First-principles data

When TiVSi2C4 in Pm is calculated with DFT (r2SCAN), the formation energy is -0.13 eV atom⁻¹.
We ran DFT (r2SCAN) on ZrSnS2Se2 in Imm2 and found that its formation energy is -1.02 eV atom⁻¹.